DFT results

Hf2Si3C5 in P3m1, substitutional B impurity at the C site (B_C) (site 5 of 5), sublattice concentration 1/15
functional: PBEsol
net spin magnetic moment per cell: 0.938 μ_B
maximum spin magnetic moment on a single atom: 0.054 μ_B

In2AlP2As in Cm
functional: r2SCAN+D3(BJ)
calculated bandgap energy: 1.19 eV

B1 ZnO, (001) slab, film 4.3 angstroms in thickness
functional: rigid-ion Morse (force field)
surface energy: 0.99 J/m^2

HP3-SiS2, (110) slab, film 6.0 angstroms in thickness
functional: PBE+D3(BJ)
calculated bandgap energy: 2.27 eV

ScHO2 in Cmc2_1, substitutional N impurity at the O site (N_O) (3-fold site), 6.25% N doping
functional: r2SCAN+D3(BJ)
remark: doubtful: the cells may differ in a second way, such as a distortion that only some of them made, so their differences needn't come from the stated change
d_avg (doped site to nearest atom): 1.042 Å
ΔV_atom/V_atom: 0.721 %

CaMnAsBi in I-4m2, substitutional Ni impurity at the Mn site (Ni_Mn), +3% biaxial strain in the (001) plane (indexed on the ordered cell), 1 in 10
functional: HSE06
remark: doubtful: the k-mesh, or the interpolation on it, may be too coarse
net spin magnetic moment per cell: 3 μ_B

HfZr3O8 in I-42m
functional: HSE06@PBE
calculated widest gap in the density of states around E_F: 6.164 eV
calculated energy separation between the highest filled and lowest empty states: 6.164 eV

NbCoPb in Imm2, substitutional Fe impurity at the Co site (Fe_Co), doped with 25% iron and biaxially strained by +3% in the (110) plane
functional: PBEsol
lattice constant a: 4.116 Å
unit-cell edge length b: 4.353 Å
lattice constant c: 6.157 Å
avg. dopant–NN distance (8 neighbors): 2.620 Å
ΔV_atom/V_atom: 0.250 %

CdHgBe3Se5 in Imm2
functional: r2SCAN0
calculated widest gap in the density of states around E_F: 3.096 eV
calculated energy separation between the highest filled and lowest empty states: 3.096 eV

Au3Cu3Sn2 in Amm2, substitutional Zn impurity at the Au site (Zn_Au) (site 2 of 2), 16.7% Zn doping
functional: PBEsol
lattice constant a: 4.216 Å
unit-cell edge length b: 6.116 Å
lattice constant c: 10.25 Å
avg. dopant–NN distance (12 neighbors): 2.850 Å
ΔV_atom/V_atom: -0.042 %

Bi2Sb4Se3Te6 in C2/m, 2D sheet, layer number N = 1
functional: PBE+D3(BJ)
valence band maximum below the vacuum level: 5.06 eV

AlGa3NAs3 in Cm
functional: PBEsol
remark: doubtful: it includes the strain energy of another functional's geometry
ΔE_mix vs. I-42m Ga4NAs3 and I-42m Al4NAs3: -1.485 meV/atom